Simulation summary

| formula | space group | case | theory | result | measured |
|---|---|---|---|---|---|
| ZrHfO4 | I-4m2 | (100) surface plane, 8.1 Å film | SCAN | electron affinity 2.66 eV | - |
| InGaAlP3 | Imm2 | neutral In vacancy, 30-atom cell | DFT-PBEsol | net spin moment of the cell 1.073 μB; largest spin moment on one atom 0.125 μB | - |
| 6R-CaSi2 | R-3m | neutral Si vacancy (site 1 of 2), 24-atom cell | DFT (r2SCAN) | mean outward shift of the defect site's first shell of neighbours -0.353 Å; largest shift of a host atom 0.399 Å | - |
| SnGeSi4 | Imm2 | (100) surface plane, 8.1 Å film, hydrogen-capped | revPBE | ionization potential 4.43 eV | - |
| Hf2ZrW3N6 | P3 | - | MACE-MPA-0 (machine-learned potential) | bulk modulus 243 GPa | - |
| orthorhombic CaCl2 | Pnnm | (010) surface plane, 9.6 Å film | HSE06@PBE | calculated smallest direct gap 6.781 eV | bulk CaCl2 (Pnnm): band gap 10.5 eV (single crystal, XPS and quantum yield) |
| MgCd4STe4 | Cm | - | DFT (r2SCAN) | lattice constant a 15.01 Å; lattice constant b 4.533 Å; lattice constant c 11.09 Å | - |
| TaIrSi | Pnma | (010) surface plane, 5.7 Å film | DFT-PBE | surface energy 2.79 J/m² | - |
| YPaO4 | I41/amd | neutral V_Pa defect, 24-atom cell, from the pure elements | DFT-PBEsol | defect formation energy 20.79 eV | - |
| beta-GaAlO3 | - | (001) surface plane, 16.5 Å film | HSE06@PBE | electron affinity 4.68 eV | - |
| MoCo2B4 | Immm | (001) surface plane, 6.2 Å film | DFT (r2SCAN) | density of states within about 0.2 eV of the Fermi level 0.580 states/eV per atom | - |
| MgZn2O3 | Imm2 | (010) surface plane, 4.8 Å film | HSE06@PBE | ionization potential 7.27 eV | - |